Computed values

| crystal | symmetry | system | theory | d_min(Sb–Se), q = 0 [Å] | Sb off-site displacement, q = 0 [Å] | d_min(Sb–Se), q = -1 [Å] | Sb off-site displacement, q = -1 [Å] |
|---|---|---|---|---|---|---|---|
| ordered Mg0.5Zn0.5Se | P-4m2 | Sb dopant on a Zn site, chemically ordered alloy | DD-RSH-CAM | 2.71 | 0.80 | 2.75 | 0.93 |